At the LDA level, scandium mononitride (R3m, #160) shows a theoretical smallest direct gap of 2.546 eV. In the lab, ScN (rock-salt, Fm-3m) shows a smallest direct gap of 2.1 eV. At the PET-MAD-S 1.6 (machine-learned potential) level, ordered Sr0.5Ca0.5O (P4/mmm, #123) (3 + 3 superlattice) shows a mean lattice thermal conductivity at 300 K of 6.785 W/(m K), a lattice thermal conductivity across the c axis at 300 K of 7.093 W/(m K), a lattice thermal conductivity along the c axis at 300 K of 6.170 W/(m K) and a mean lattice thermal conductivity at 300 K with a single isotope of each element of 6.813 W/(m K). At the MVS level, ZrTeS4 (P2/m, #10) shows a hole mass (harmonic mean over directions) of 0.229 m_e. According to GGA-PBEsol, InGa5AlAs7 (R3m) has a theoretical band gap of 0.20 eV. According to LDA, CuAl2AsS2 (I-4m2, #119) has a bulk modulus of 88 GPa. According to HSE06, AlPt2Si2 (C2/m) has a bulk modulus of 165 GPa. According to PBEsol+SOC, ordered MnHgSe0.5Te1.5 (P3m1, #156) (remark: not the ground state) has a magnetic moment of 1.24 μB per atom. According to optPBE-vdW, LaYLuF3Br6 (Cm) (remark: doubtful) has a hole mass (harmonic mean over directions) of 2.058 m_e. According to r²SCAN, WCo3AlCu (I4/mmm, #139) (remark: doubtful) has an elastic Debye temperature of 433.3 K. According to r²SCAN, Cd2Mn3SSe4 (R3m, #160) (remark: not the ground state) has a volume of 26.3 Å³ per atom. At the HSE06 level, Al4NAs2Sb (I-4, #82) (on the lattice of Ga4NAs2Sb) shows a theoretical smallest direct gap of 0.815 eV. According to SevenNet-l3i5 (machine-learned potential), HfRh2Ni (P4/mmm, #123) has a bulk modulus of 189 GPa. At the r²SCAN level, Ta2Nb (P4/nmm, #129) shows a density of states within about 0.2 eV of the Fermi level of 1.350 states/eV per atom. According to r²SCAN+SOC, CaYIr3Rh (R3m, #160) has a volume of 17.8 Å³ per atom. At the GGA-PBEsol level, Sr4GeS5 (I4) (at 4 GPa) shows a volume of 23.9 Å³ per atom. At the GGA-PBEsol level, ordered Mg0.25Zn0.75S0.25Te0.25Se0.5 (Pmm2, #25) shows a transverse speed of sound in a polycrystal of 2.234 km/s and an elastic Debye temperature of 259.3 K.